Simulation summary

crystal	symmetry	case	functional	remark	result
rhombohedral SrNiCu2Ga4	#166	(10-10) facet, 4.7 Å film	HSE06 hybrid DFT	doubtful	D(E) averaged from about 0.2 eV below to about 0.2 eV above EF 0.281 states/eV per atom
monoclinic I	#13	neutral Cu_i defect, 32-atom cell, from the pure elements	r2SCAN+D3(BJ)	doubtful: it includes the strain energy of another functional's geometry	E_f 0.73 eV
MoSi3C4	Fmm2	-	DFT (PBEsol)	-	mean atomic volume 11.1 Å3/atom
tetragonal LiMgBN2	#119	(100) facet, 15.1 Å film	r2SCAN meta-GGA	-	calculated Eg^dir 2.946 eV